Simulation summary

HSEsol gives a ZnHgTe2(11-20) slab in R3m (t_film = 11.3 Å) a theoretical direct band gap of 1.468 eV.